DFT results

When *HCOOH → *COOH + *H on CH2CHCH2*-precovered Mo(110), 2.7 CH2CHCH2* nm⁻² (1.12 nm² surface supercell) is calculated with rev-vdW-DF2 (remark: this method missed its lab check on clean surfaces' barriers; the barrier may be far too high, as the path may not begin at the reactant's lowest pose), the activation energy from the adsorbed reactant is 0.38 eV. We ran rev-vdW-DF2 on an ordered monolayer of the aminosilane C15H33NSi (O-H* + R-SiMe2(NMe2) → O-SiMe2R* + HNMe2, R = undec-10-enyl) on hydroxylated α-Al2O3(0001), with 15.3 bridging OH per nm² (2.56 molecules per nm², 2 per cell) (remark: this kind of calculation missed its lab check) and found that its monolayer height, measured from the uncoated surface's highest atom to the molecules' highest atom with H omitted is 10.0 Å.